Br-terminated Ge(100)-(2×1) (one Br per dimer atom), etch step (*Ge)GeBr3 + Cl2(g) → *GeCl + GeBr3Cl(g) (Cl2 breaking the last Ge-Ge back bond; once the site has reacted with 2 Br2), simulation cell of 1.28 nm²
functional: r2SCAN+rVV10
remark: includes the strain of a crowded layer; may include the relief of strain in an etched pit
length of the new Ge-Cl bond in the product: 2.17 Å